r²SCAN predicts that tetragonal Mg2Rh5PtB2 (space group No. 127) has an interband ε2 (0.5 eV) of 39, an interband ε2 (0.75 eV) of 32, an interband ε2 (1 eV) of 35, an interband ε2 (1.25 eV) of 38, an interband ε2 (1.5 eV) of 29 and an interband ε2 (2 eV) of 22.

r2SCAN+rVV10 predicts that cubic Sb (space group No. 229) has a shear modulus of 21.6 GPa, a Young's modulus of 58.4 GPa, a Poisson ratio of 0.36, a density of 7.63 g/cm³, a hydrostatic bulk modulus of 67.2 GPa and a universal anisotropy index of 0.02. Experimentally, Sb (R-3m) has a shear modulus of 19.8 GPa, a Young's modulus of 78 GPa (293 K), a Poisson's ratio of 0.33 (293 K) and a bulk modulus of 38.3 GPa (298 K). Experimentally, Sb (trigonal, R-3m) has a density of 6.62 g/cm³ (293 K).